First-principles data

Compound	Space group	System	Functional	Result
cubic CuPt6Sb	No. 225	-	GAM	DOS within ~0.4 eV of E_F 0.750 states/eV per atom
monoclinic Y6BS5	No. 12	-	SG4	DOS within ~0.4 eV of E_F 0.340 states/eV per atom
tetragonal Sn2InMg7	No. 139	Bi substituting for Sn (BiSn), 10% Bi substitution	DFT (r2SCAN)	DOS within ~0.4 eV of E_F 0.242 states/eV per atom
tetragonal Al2ZnLaSi	No. 107	-	DFT (r2SCAN)	DOS within ~0.4 eV of E_F 0.426 states/eV per atom
hexagonal Cu2Pt3Ba	No. 191	La substituting for Ba (LaBa), 1 out of 6	r2SCAN+SOC	DOS within ~0.4 eV of E_F 0.460 states/eV per atom
tetragonal Ga2CuSc	No. 123	Hf substituting for Sc (HfSc), 1 out of 8	BEEF-vdW	DOS within ~0.4 eV of E_F 0.485 states/eV per atom
SrCd2Ge2	I4/mmm	-	DFT (r2SCAN)	DOS within ~0.4 eV of E_F 0.329 states/eV per atom
PtPd3In4	R-3m	neutral H interstitial, 32-atom cell	r2SCAN+SOC	DOS within ~0.4 eV of E_F 0.318 states/eV per atom
trigonal Al3CuNiPt	No. 156	-	DFT (PBEsol)	DOS within ~0.4 eV of E_F 0.272 states/eV per atom
TiMoB4	P6/mmm	O substituting for B, 1 in 16	hybrid DFT (HSE06)	DOS within ~0.4 eV of E_F 0.240 states/eV per atom
tetragonal Nb2TiSb	No. 131	-	DFT (PBEsol)	DOS within ~0.4 eV of E_F 1.076 states/eV per atom
trigonal AlYMgGe2	No. 156	-	WC	DOS within ~0.4 eV of E_F 0.171 states/eV per atom
Ti6Ru7Al16	Fm-3m	neutral Ru vacancy (site 1 of 2), 29-atom cell	LAK	DOS within ~0.4 eV of E_F 0.698 states/eV per atom
V5Se2S2	C2/m	neutral S-on-Se antisite, 27-atom cell	DFT (r2SCAN)	DOS within ~0.4 eV of E_F 0.651 states/eV per atom
monoclinic Pt5PdB4	No. 5	-	hybrid DFT (HSE06)	DOS within ~0.4 eV of E_F 0.107 states/eV per atom; alloy formation enthalpy from the R-3c parent compounds Pt3B2 and Pd3B2 -11.94 meV/atom
tetragonal Sn4Co	No. 142	-	DFT (LDA)	DOS within ~0.4 eV of E_F 0.499 states/eV per atom
hexagonal Sn3Nb2Zr3	No. 193	neutral vacant Sn site (VSn), simulation box of 32 atoms	hybrid DFT (HSE06)	DOS within ~0.4 eV of E_F 0.520 states/eV per atom
trigonal ZrHf3N2	No. 164	neutral native Zr interstitial (Zr(i)), simulation box of 36 atoms	DFT (r2SCAN)	DOS within ~0.4 eV of E_F 0.496 states/eV per atom
monoclinic Pd3SrP	No. 12	Au substituting for Pd (AuPd) (12-fold site), 1 out of 18	DFT (LDA)	DOS within ~0.4 eV of E_F 0.411 states/eV per atom
hexagonal CrMoW2N4	No. 187	neutral vacant N site (VN) (next to 3 Cr and 3 W), simulation box of 32 atoms	r2SCAN+SOC	DOS within ~0.4 eV of E_F 0.434 states/eV per atom
orthorhombic SnAu3Ba2Sb4	No. 21	-	AM05	DOS within ~0.4 eV of E_F 0.335 states/eV per atom
ScPd9Ag2	P4/mmm	-	DFT (r2SCAN)	DOS within ~0.4 eV of E_F 0.811 states/eV per atom
Sr4Ni4SbAs3N2	P1	-	DFT (PBEsol)	DOS within ~0.4 eV of E_F 0.599 states/eV per atom; alloy formation enthalpy from the C2/m parent compounds Sr2Ni2As2N and Sr2Ni2Sb2N 10.72 meV/atom
NbSn2S5Se	P1	Ga substituting for Sn (next to 6 S), 1 in 8	vdW-DF3-opt2	DOS within ~0.4 eV of E_F 0.244 states/eV per atom